HSE06 gives InAgZr2 (Pmm2, No. 25) a calculated E_g of 0.00 eV.
As measured, Cu2SrO2 (I41/amd) has an optical gap of 3.3 eV (tetragonal, direct, approximate). LDA predicts that Cu2SrO2 (I41/amd, No. 141) has a calculated E_g of 1.82 eV.
HSE06 predicts that Ba2CaLaSb2 (P-4m2) has a calculated E_g of 0.00 eV.
LDA predicts that GePTe3 (R-3, No. 148) (under biaxial strain of -1.5% in the (0001) plane) (remark: doubtful: so small a gap may close between the k-points) has a calculated E_g of 0.07 eV.
PBEsol+D3(BJ) predicts that SrBa2H3O3Br3 (R3, No. 146) (uniaxial ε_[11-20] = +2%, ε_⊥ = 0) has a calculated E_g of 3.96 eV.
r2SCAN gives ordered Sc0.25Al0.75N (Amm2, No. 38) (pressure: 4 GPa) a calculated E_g of 3.34 eV.
MS-PBEl gives MnNb4 (I4/m, No. 87) (under biaxial strain of +3% in the (001) plane) a calculated E_g of 0.00 eV.
PBEsol gives L12 Pd3Ti (under biaxial strain of -1% in the (001) plane) a calculated E_g of 0.00 eV.
HISS predicts that HgCd2STe2 (Imm2, No. 44) has a calculated E_g of 1.25 eV.
DD-r2SCANH gives ordered In0.4Ga0.2Al0.4N (R3m, No. 160) a calculated E_g of 2.36 eV.
r2SCAN predicts that ordered ZnZr0.5Ti0.5 (P4mm, No. 99) (lattice fixed to that of Mg2ZrTi) has a calculated E_g of 0.00 eV.
HISS predicts that ScGeSb (P4/nmm, No. 129) has a calculated E_g of 0.00 eV.